Computed values

ordered Mg0.25Hg0.25Zn0.5Se in I-42m, tetragonal, (110) facet, outermost layer Zn2Se2, subsurface MgHgSe2, from the bulk band edges by HSE -> electron affinity 4.4 eV
AgSnF5 in C2/c, monoclinic, (100) facet, outermost layer F, subsurface F and AgSnF, from the bulk band edges by r²SCAN -> electron affinity 6.0 eV